First-principles data

| formula | symmetry | method | result |
|---|---|---|---|
| Ag2BaGeSe4 | I222, no. 23 | r2SCAN+rVV10 | gap slope with pressure -61.4 meV/GPa; calculated gap slope with log volume 2.29 eV; calculated least direct gap slope with log volume 2.29 eV; hydrostatic bulk modulus 37.4 GPa |
| ZnHf2ScN | P4/mmm, no. 123 | r2SCAN | interband ε2 (0.5 eV) 0.46; interband ε2 (0.75 eV) 1.7; interband ε2 (1 eV) 6.1; interband ε2 (1.25 eV) 15; interband ε2 (1.5 eV) 20; interband ε2 (2 eV) 18 |